Calculated properties

Within DFT-HSE06, Be on In's site in bixbyite In2O3 (space group Ia-3) (charge +1, spin 1, on the In site with 6 O at a mean 2.19 Å, about C1 symmetry, nucleus: In with 6 O at 2.14 to 2.32 Å, 2.14 Å from the atom with the most spin) (remark: a lower, rearranged state exists; the isotropic part lacks core polarization) is found to have an A(¹¹⁵In) principal value (smallest in magnitude) of -60.6 MHz, a ¹¹⁵In A-tensor principal component (middle in magnitude) of -62.9 MHz and a largest-magnitude principal component of the indium-115 hyperfine interaction of -66.0 MHz.